formula	symmetry	case	theory	formation energy [eV]
Y4SnPTe2	P2/m	neutral P-on-Te antisite (site 2 of 2), 32-atom cell, from the pure elements	PET-OMat-S (machine-learned potential)	-0.28